r2SCAN predicts that LuNiZn₄ (space group No. 187) has a ρλ figure of merit along the worst transport axis of 14.0 ×10⁻¹⁶ Ω m².

r2SCAN gives the 119Sn Mössbauer spectrum of Sr₂Pt₃ZnSn₄ (space group No. 115) a ⟨δ⟩ relative to CaSnO₃ or SnO₂ of 1.73 mm/s.

HSE06 gives Y₅BTe₄ (space group No. 79) a calculated fundamental gap including spin–orbit effects of 0.00 eV.

r2SCAN gives Sc₄ZrPd₅ (space group No. 123) a G-modulus of 37.1 GPa, a Young's modulus of elasticity of 101 GPa, a Poisson ratio of 0.37, a crystal density of 7.41 g cm⁻³, a bulk modulus of 125 GPa and a universal anisotropy index A^U of 0.15.

r2SCAN gives Hf2Zn3Ga3 (space group Pmmm) a colour parameter L* of 79, a redness (a*) of -2, a b* of -2 and a CIELAB chroma C* of 3.

r2SCAN gives ordered Hf₀.₅Ti₀.₅Au₃ (space group No. 12) a net magnetic moment μ of 0.00 μ_B/atom.

r2SCAN+rVV10 gives Eu₃GaP₃ (space group No. 64) an avg. Bader charge (Eu) of 1.38 e, an avg. Bader charge (Ga) of 0.57 e and an avg. Bader charge (P) of -1.57 e.

r2SCAN predicts that Y2Ir5AlB2 (space group P4/mbm) has a number of 2p electrons per boron atom in filled states of 2.5 and a DOS-weighted average of E − E_F over occupied B 2p states of -5.06 eV.